First-principles data

According to HSE06, a vacant O site with H and F introduced, near the interface of amorphous Al2O3 on amorphous InGaZnO4 (depth in a-Al2O3 = 5.1 Å, relative to interface 1) (remark: one site in one model; this method missed its lab check) has an a_iso (1H, atom with the most spin, q = +1) of 1120.0 MHz.
According to HSE06, near-interface H interstitial in the o-Hf0.5Zr0.5O2(100)/a-Al2O3 stack (distance to interface 1 = 3.6 Å, in a-Al2O3, CN(O) = 1 at q = +1, CN(Al) = 2 at q = -1) (remark: one site in one model; this method missed its lab check) has an a_iso (1H, atom with the most spin, q = 0) of 1038.4 MHz.